Calculated properties

At the r2SCAN on HSE06 geometries level, a Ti vacancy in anatase (titanium dioxide) (charge -3, spin 1/2, about C2v symmetry, nucleus: Ti with 6 O at 1.80 to 2.16 Å, 1.98 Å from the atom with the most spin, mean of 2 alike) (remark: this charge is never the stable one) shows a C_Q(⁴⁷Ti) of -15.6 MHz and a N↑ − N↓ in the atom's Voronoi cell of -0.030 electrons. According to PBEsol on HSE06 geometries, interstitial Ti in 4H-SiC (P63mc) (4H polytype, charge +3, spin 1/2, about Cs symmetry, nucleus: Ti with 6 C at 1.96 to 2.42 Å and 6 Si at 2.23 to 2.54 Å, part of the defect and with the most spin) (remark: not checked against measurements; a mean over unlike nuclei or directions) has a C_Q(⁴⁷Ti) of 34.0 MHz.